The point defect Ag_Hf in monoclinic HfO2 (overall spin moment 0 μB when the defect charge is -1, 1 μB when it is -2) was studied in HISS (remark: the host also self-traps holes; such values missed their lab check), where its spectral width of the emission at T = 0 K (h⁺ capture, initial q = -2) equals 0.51 eV.